Computed values

We ran DFT (r2SCAN) on HfNiBC (P4/nmm) and found that its N(EF) with SOC is 0.49 per eV per atom and its spin-orbit-corrected cohesive energy E_coh is 6.78 eV atom⁻¹.